Calculated properties

formula	system	method	remark	nuclear quadrupole coupling constant C_Q of ⁶⁷Zn [MHz]	EFG asymmetry parameter η
amorphous-phase InGaZnO4	Zn atom (bonded to 5 O; 3.22 Å from the defect) at interstitial H (charge -1; as a hydroxyl; nearest metals Ga at 2.3 Å, Ga at 2.4 Å, Ga at 2.7 Å, Zn at 2.7 Å and Zn at 2.7 Å)	r2SCAN	such values missed their lab check; a learned potential made the glass; the structure isn't a minimum in HSE06; it may ionize in a larger cell; metals trap two of the electrons, and in HSE06 such forms are almost never as stable as charge +1; includes a lasting rearrangement of the glass	14.2	0.32